- hexagonal Ta5BSn3 (P6_3/mcm): PBEsol density of states within about 0.4 eV of the Fermi level 0.525 states/eV per atom
- tetragonal Ba2NiP2 (I4/mmm): r2SCAN density 4.110 g/cm³, mean distance to the nearest neighbour 2.560 Å, lattice constant a 4.634 Å, lattice constant c 14.88 Å, mean distance from the P site to its first shell of neighbours 2.107 Å
- tetragonal Ba2LuTaO6 (P4/mmm): MACE-MPA-0 (machine-learned potential) lowest optical phonon at the zone centre (negative if imaginary) -188.5 cm⁻¹
- orthorhombic Y3Au4As4 (Immm): HSE06 calculated band gap 0.00 eV